amorphous InGaZnO4 (cooled at 3 K/ps), O atom (bonded to 2 In, 1 Ga and 1 Zn at 1.90 to 2.25 Å), defect-free, quenched sample 7 by HSE06 on r²SCAN geometries (remark: such values missed their lab check; a learned potential made the glass) -> ¹⁷O quadrupole coupling constant (C_Q) 4.46 MHz